## amorphous SiO2 with 4.1 OH per nm², etch step (*O)3SiF + Cl2(g) → (*O)2SiClF + *OCl (Cl2 breaking the Si-O back bond), at the Si that starts bonded to F at 1.59, O at 1.60, O at 1.63 and O at 1.63 Å, whose 1.63 Å bond breaks, 1.45 nm² cell
r2SCAN+rVV10 results
remark: its electronic state is in doubt; one patch of a glass that a learned potential made; one site of one small amorphous model; the reference surface relaxed to a lower form; the surface is metastable, as it has a lower form; charges from the smooth valence density
q_Bader(reacting Si) at the TS: 3.17 e
q_Bader(reacting O) at the TS: -1.14 e

## Cu(111) clean surface, reaction SiCl4 → SiCl3* + Cl* (dissociative adsorption), 0.88 nm² cell
r2SCAN+rVV10 results
q_Bader of the reacting Si atom at the TS: 2.63 e
q_Bader of the reacting Cl atom at the TS: -0.72 e